Calculated properties

HSE06-D3(BJ)//r2SCAN+rVV10 predicts that the reaction HfBr4* → Hf vacancy + HfBr4(g) at a top Hf atom (originally bonded to 6 F) on HfOF₂ in amorphous form (1.39 nm² cell) (remark: not checked against measurements; a state may be metastable; one site of one small amorphous model) has a desorption energy of the volatile etch product of 2.11 eV.

RPBE//r2SCAN+rVV10 gives the reaction Ni(CO)2* → Ni(CO)2(g) at the added Ni atom (originally bonded to 3 Ni) on Ni(111) with a single adatom (1.30 nm² cell) (remark: not checked against measurements) a desorption energy of the volatile etch product of 1.40 eV.

HSE06-D3(BJ)//r2SCAN+rVV10 gives the reaction Ga(acnac)3* → Ga vacancy + Ga(acnac)3(g) (acnac = 4-iminopent-2-en-2-olate) at a top Ga atom (originally bonded to 3 F and 2 O) on surface-fluorinated β-Ga₂O₃(010), 11.6 F nm⁻² (1.37 nm² cell) (remark: not checked against measurements; a state may be metastable; the surface is metastable, as it has a lower form) a desorption energy of the volatile etch product of 5.86 eV.

ωB97M-V//r2SCAN+rVV10 predicts that the reaction Zr(N2H4)* + 4 F* → Zr vacancy + ZrF4(N2H4)(g) at a top Zr atom (originally bonded to 6 F; already out on the surface, 6.4 Å from its lattice site) on fluorinated m-ZrO₂(1̄11) with 18.0 F/nm² (in a rebuilt form of the surface, 1.33 nm² cell) (remark: not checked against measurements; a state may be metastable; includes a rearrangement of the surface; the surface has many rebuilt forms, and lower ones may exist; the surface is metastable, as it has a lower form) has a desorption energy of the volatile etch product of 2.93 eV.

rev-vdW-DF2//r2SCAN+rVV10 gives the reaction Hf(OiPr)4* → Hf vacancy + Hf(OiPr)4(g) at a top Hf atom (originally bonded to 4 O and 3 Cl) on chlorinated monoclinic HfO₂(1̄11) surface at a Cl coverage of 9.2 nm⁻² (1.31 nm² cell) (remark: not checked against measurements; a state may be metastable; includes the strain of a crowded layer; may include a rearrangement of the surface) a desorption energy of the volatile etch product of 1.81 eV.

ωB97M-V//r2SCAN+rVV10 gives the reaction Ni(THF)* + 2 Cl* → NiCl2(THF)(g) at the added Ni atom (originally bonded to 4 Cl) on NiCl2(10-14) with one added NiCl2 unit (1.44 nm² cell) (remark: not checked against measurements) a desorption energy of the volatile etch product of 1.90 eV.

RPBE//r2SCAN+rVV10 predicts that the reaction YCl3(N2H4)2* + 3 H* (on O) → Y vacancy holding 3 H + YCl3(N2H4)2(g) at a top Y atom (originally bonded to 5 O) on bare bixbyite Y₂O₃(111) surface (1.94 nm² cell) (remark: not checked against measurements; a state may be metastable) has a desorption energy of the volatile etch product of 3.35 eV.

rev-vdW-DF2//r2SCAN+rVV10 predicts that the reaction La(SMe2)* + 3 Cl* → La vacancy + LaCl3(SMe2)(g) at a top La atom (originally bonded to 8 Cl) on LaCl₃(101̄0) facet (1.96 nm² cell) (remark: not checked against measurements) has a desorption energy of the volatile etch product of 4.40 eV.

HSE06-D3(BJ)//r2SCAN+rVV10 predicts that the reaction Al(NH3)2* + 3 F* → Al vacancy + AlF3(NH3)2(g) at a top Al atom (originally bonded to 5 F) on AlF₃ in amorphous form (1.39 nm² cell) (remark: not checked against measurements; one site of one small amorphous model) has a desorption energy of the volatile etch product of 3.63 eV.

r2SCAN+rVV10 gives the reaction Zr(OCH3)4* → Zr vacancy + Zr(OCH3)4(g) at a top Zr atom (originally bonded to 6 F) on ZrF₄ in amorphous form (1.39 nm² cell) (remark: not checked against measurements; a state may be metastable; one site of one small amorphous model) a desorption energy of the volatile etch product of 3.67 eV.

HSE06-D3(BJ)//r2SCAN+rVV10 predicts that the reaction HfH2* + 2 F* → HfH2F2(g) at the added Hf atom (originally bonded to 6 F) on HfF₄(100) + 1 HfF₄ unit (1.52 nm² cell) (remark: not checked against measurements) has a desorption energy of the volatile etch product of 1.97 eV.

RPBE//r2SCAN+rVV10 gives the reaction Al(Me2amd)* + 2 F* → Al vacancy + AlF2(Me2amd)(g) (Me2amd = N,N'-dimethylacetamidinate) at a top Al atom (originally bonded to 3 F and 3 O) on fluorine-passivated α-Al₂O₃(0001) with 10.2 fluorine atoms per nm² (in a rebuilt form of the surface, 1.37 nm² cell) (remark: not checked against measurements; the surface has many rebuilt forms, and lower ones may exist) a desorption energy of the volatile etch product of 3.15 eV.

ωB97M-V//r2SCAN+rVV10 gives the reaction HfCl* + 3 F* → Hf vacancy + HfF3Cl(g) at a top Hf atom (originally bonded to 6 F) on HfF₄(1̄11) facet (1.78 nm² cell) (remark: not checked against measurements) a desorption energy of the volatile etch product of 2.92 eV.